Simulation summary

crystal & space group & method & result \\
\hline
Sr2CdO2Br2 & C2/m, No. 12 & r²SCAN shifted to the HSE06 gap & refractive index at 589 nm (at 54° from a) 1.90; refractive index at 589 nm (along b) 1.91; refractive index at 589 nm (at 22° from c) 1.93 \\
Na4Y3BiO8 & R-3m, No. 166 & r²SCAN shifted to the HSE06 gap & refractive index at 589 nm (across c) 2.03; refractive index at 589 nm (along c) 1.91 \\